PBE+D3(BJ) predicts that a nanosheet of Hf3TaSe8 in C2/m (2 ML) has a cleavage energy of 0.49 J m-2. GGA-PBE gives Al2Ga2SbAs3 in Cmm2 a D_calc of 4.434 g/cc, an average nearest-neighbor distance of 2.524 Å, a unit cell dimension a of 8.296 Å, a unit-cell edge length b of 8.312 Å, a cell parameter along the c axis of 5.865 Å and a mean bond length at the Al site for 4-fold coordination of 2.536 Å. GGA-PBEsol gives V(O) (q = 0) (next to 2 Ga and 1 In) in InGa2AlO6 in Cm (calculated in a cell of 30 atoms) an avg. 1NN radial relaxation around the defect (+ outward, − inward) of -0.097 Å and a max. displacement of host atoms of 0.527 Å. GGA-PBE gives a (111) surface slab of Cu (roughly 8 Å in thickness, outermost Cu sites occupied by Pd) a density of states within about 0.2 eV of the Fermi energy of 0.435 states/eV per atom. GGA-PBEsol predicts that V(Mo) (q = 0) in TaW2Mo2N5 in P-6m2 (calculated in a cell of 40 atoms) has a density of states within about 0.4 eV of the Fermi energy of 0.440 states/eV per atom. r²SCAN gives a (001)-oriented surface of ε-Ti2N in P42/mnm (7.5-Å-thick slab) a WF of 3.14 eV. PBE0 predicts that Se(S) (q = 0) in Ga2SeS in P-6m2 (calculated in a cell of 72 atoms) has a computed largest spacing between adjacent energy levels near the Fermi level of 2.635 eV and a computed energy gap between occupied and unoccupied states of 2.635 eV. GGA-PBE predicts that Br(S) (next to 3 Cd and 1 Mg) in MgCd2S2Se in Cm (-2.4% biaxial strain in the (11-20) plane (indexed on the ordered cell), 1 in 8) (remark: doubtful: it includes the strain energy of another functional's geometry) has a ΔE_sub of 1.13 eV. LDA gives Ge3SnSi2N8 in Pm (remark: doubtful) a direction-averaged hole mass m_h (harmonic mean) of 1.442 mₑ. MEAM (force field) gives the (100) surface of Pt3Ni4 in C2/m (5.3 Å film) an E_surf of 2.03 J m-2. GGA-PBEsol predicts that Sb(Sn) (site 3 of 5) in Sn5Ge4Si in Cm (sublattice concentration 1/15) has a density of states within about 0.4 eV of the Fermi energy of 0.151 states/eV per atom. AM05 predicts that a (11-20)-oriented surface of CuNbO3 in R-3c (10.3-Å-thick slab) has an E_vac − E_CBM of 4.56 eV. Measurements on bulk Co3B (Pnma) find a band gap of 0 eV (a metal, no gap). GGA-PBEsol predicts that the (001) surface of Co3B in Pnma (10.9 Å film) has a computed electronic band gap of 0.00 eV. GGA-PBEsol predicts that a (001) surface slab of NiSi (roughly 11 Å in thickness, outermost Ni sites occupied by Pd) has a density of states within about 0.2 eV of the Fermi energy of 0.319 states/eV per atom. HSE predicts that a (010)-oriented surface of GeSc2SeTe3 in Imm2 (8.8-Å-thick slab) has a VBM depth below vacuum of 4.95 eV. optB88-vdW predicts that V(C) (q = 0) in alpha-Ta2C in P-3m1 (supercell size: 27 atoms, chemical potential limit: C-rich) (remark: doubtful: it includes the strain energy of another functional's geometry) has an E_form of 3.29 eV. PET-OMAD-S (machine-learned potential) predicts that a (110)-oriented surface of LiSi2N3 in Cmc21 (4.6-Å-thick slab) has an E_surf of 1.74 J m-2. rSCAN predicts that Be2Si2AsP3 in Pm (remark: doubtful: it includes the strain energy of another functional's geometry) has an enthalpy of mixing ΔH_mix from the R3m end members BeSiP2 and BeSiAs2 of 16.03 meV per atom. GGA-PBEsol predicts that the (101) surface of NaInTe2 in I4/mcm (10.8 Å film) has a VBM depth below vacuum of 4.94 eV. rSCAN gives W2MoSi6 in C222 a computed energy gap between occupied and unoccupied states of 0.000 eV. HSEsol gives alpha-NaAlO2 a computed largest spacing between adjacent energy levels near the Fermi level of 6.683 eV and a computed energy gap between occupied and unoccupied states of 6.683 eV. GGA-PBEsol predicts that a (11-20)-oriented surface of PtSeTe in P3m1 (9.8-Å-thick slab) has a density of states within about 0.2 eV of the Fermi energy of 0.385 states/eV per atom. PET-OMat-S (machine-learned potential) predicts that B6N3AsP2 in P31m has a ΔH_f of -0.13 eV atom⁻¹. PET-OMat-S (machine-learned potential) gives a neutral H interstitial in Na3AuS2 in R-3c (24-atom cell, from the pure elements) an E_form of 1.54 eV. LDA predicts that a (010)-oriented surface of ScCu3In2O6 in C2/m (9.8-Å-thick slab) has a VBM depth below vacuum of 4.81 eV. LDA predicts that a (100) surface slab of PtGe2 (roughly 12 Å in thickness, outermost Ge sites occupied by Pb) has a density of states within about 0.2 eV of the Fermi energy of 0.530 states/eV per atom. PET-OMat-S (machine-learned potential) gives a (100)-oriented surface of BVS4 in I-4 (5.0-Å-thick slab) an E_surf of -0.02 J m-2. In experiments on ZrO2 (phase not stated), the electron affinity is 2.4 eV. GGA-PBE gives a (001)-oriented surface of monoclinic ZrO2 (7.8-Å-thick slab) an E_vac − E_CBM of 3.04 eV. GGA-PBEsol predicts that a nanosheet of AlP has a VBM depth below vacuum of 5.41 eV. LDA predicts that V(O) (q = 0) in t-HfO2 (supercell size: 24 atoms, chemical potential limit: O-rich) has an E_form of 6.81 eV. GGA-PBE predicts that Ga(Si) (site 2 of 2) in Ba2AgSi3 in Fddd (sublattice concentration 1/12) has a unit cell dimension a of 8.678 Å, a unit-cell edge length b of 15.05 Å, a cell parameter along the c axis of 19.85 Å, an average distance from the dopant site to its 3 nearest neighbors of 2.511 Å and a volume change per atom of 0.870 %. GGA-PBE predicts that a (010)-oriented surface of WMoGe2Si2 in Cmmm (16.2-Å-thick slab) has an average nearest-neighbor distance of 2.604 Å, a film thickness (nucleus to nucleus) of 15.36 Å and a shortest interatomic distance of 2.422 Å.